Formula  Space group  Functional  Bulk elastic modulus [GPa]
Cd2In3Sn3O12  I212121, No. 24  r2SCAN  158
Y2HTe  P63mc  r²SCAN+rVV10  63
ScNiAl  Cmcm, No. 63  r2SCAN  122
Hf6CoSb2  P-62m, No. 189  r2SCAN  134
Fe3CoSi8  C2/m, No. 12  r2SCAN  191
Nb6AuIn  Pm-3, No. 200  r2SCAN  178
B2 YRh  -  r2SCAN  117
D022 tantalum trialuminide  -  r2SCAN  143
YU2C3  I4/mmm, No. 139  r2SCAN  149
V2ReCo  P42/mmc, No. 131  r2SCAN  254
NaLiSi4N6  P31, No. 144  r2SCAN  188
CdInSn2O6  R3, No. 146  r2SCAN  147
tellurium trioxide (TeO3)  P6322, No. 182  r²SCAN+rVV10  168
TiTaRe2  Fm-3m, No. 225  r2SCAN  272
Sc6CuSn2  P-62m, No. 189  r²SCAN+rVV10  76
Hf2GaN  P63/mmc, No. 194  r2SCAN  172